Simulation summary

At the HSE06-D3(BJ)//r2SCAN+rVV10 level, the reaction O-H* + SiH3(NSi2H6) → O-SiH2(NSi2H6)* + H2 on methyl-terminated amorphous SiO2 with residual OH (2.8 Si-CH3 and 1.4 OH per nm²), a model of SiOCH (A = 1.45 nm² per cell) (remark: r2SCAN+rVV10 missed its lab check on barriers; one patch of a glass that a learned potential made; the slab may have a lower form) shows a barrier height measured from the adsorbed state of 1.48 eV and an ETS relative to the separated reactants of 0.75 eV.

According to ωB97M-V//r2SCAN+rVV10, the etch step (*Si)SiF3 + HF(g) → *SiH + SiF4(g) (HF breaking the last Si-Si back bond) on Si(111), with one H on each top Si atom (1.15 nm² cell) (remark: r2SCAN+rVV10 missed its lab check on barriers) has a barrier height measured from the adsorbed state of 1.66 eV, a transition state energy with respect to the separated reactants of 1.46 eV and a reverse barrier height referenced to the adsorbed products of 2.80 eV.